Simulation summary

* clean, unfunctionalized surface of amorphous HfO₂, full inhibitor layer of (dimethylamino)trimethylsilane (bound by SiMe3(NMe2) → SiC3H9* + C2H6N*), supercell area 1.19 nm², surface density 0.8 molecules per nm²: r2SCAN+rVV10 (remark: one more molecule would fit; one patch of a glass that a learned potential made; sensitive to the site) average length of the Si–O bonds anchoring the molecules to the surface 1.68 Å, mean qB of the largest adsorbed fragment of each molecule 0.85 e, Δμ per cell vs. the uninhibited surface (positive for positive end outward) 0.61 e Å